DFT results

Compound	Space group	Case	Method	Remark	Result
Hf₅Co₂Au	I4/mcm	neutral Hf antisite on the Co site, 32-atom simulation cell	r2SCAN meta-GGA	-	DOS near EF (about ±0.4 eV) 0.842 states/eV per atom
GeSi₂	P2/m	neutral vacant Ge site (site 2 of 2), 48-atom simulation cell	r2SCAN meta-GGA	-	avg. 1NN radial relaxation around the defect (+ outward, − inward) -0.161 Å; largest atomic shift in the host crystal 0.268 Å
K₂AuCoO₄	Amm2	(010) slab, film thickness 11.1 Å	HSE06 hybrid DFT	-	surface formation energy 0.2 J/m^2
La₃NiSn	P6₃/mmc	(101̄0) slab, film thickness 6.4 Å	HISS	doubtful	DOS near EF (about ±0.2 eV) 0.903 states/eV per atom
Ga₈Te₃Se₅	Cm	freestanding sheet, 2-layer	rVV10	doubtful	ionization energy 5.6 eV
Au₃Cu₅Sn₈	P3̄m1	neutral Cu antisite on the Au site (site 1 of 2), 48-atom simulation cell	optB86b-vdW	-	DOS near EF (about ±0.4 eV) 0.353 states/eV per atom
Ni4Br5Cl3	P1	-	rVV10	-	E_f -0.6 eV/atom
In₆GaSn₂	C2/m	neutral vacant Sn site, 27-atom simulation cell	DFT (PBEsol)	-	DOS near EF (about ±0.4 eV) 0.488 states/eV per atom
fluorite-type PtIn₂	-	-	vdW-DF-C09	-	DOS near EF (about ±0.4 eV) 0.388 states/eV per atom
Cd3ZnS3Te	P1	neutral Te vacancy (next to 2 Cd and 2 Zn), 32-atom cell	HISS	-	theoretical largest Eg near the Fermi energy 2.144 eV; theoretical E_gap (HOMO-LUMO) 2.144 eV
Co₉Ag₇	P3m1	-	HSE06 hybrid DFT	doubtful	E_f 0.1 eV/atom
WO₃	P4̄2₁m	Bi on the W site, x_Bi = 25%	BLYP	doubtful	total magnetic moment per cell 0.251 μ_B; highest spin magnetic moment among all atomic sites 0.060 μ_B
Ti₃HfCN₃	Pm3̄m	neutral N antisite on the C site, 32 atoms per supercell, pure elements as reference	BEEF-vdW	doubtful: it includes the strain energy of another functional's geometry	defect formation enthalpy ΔHf -1.3 eV
KAuCdS₂	P2/c	(010) slab, film thickness 5.3 Å	vdW-DF-C09	-	theoretical direct band gap 2.001 eV
Sc₃PdGa₂	P4/mmm	(101) slab, film thickness 12.6 Å	HISS	-	DOS near EF (about ±0.2 eV) 0.418 states/eV per atom
TiIn₃	I4/mmm	(100) slab, film thickness 8.3 Å	r²SCAN+SOC	-	theoretical VBM–CBM gap 0.0 eV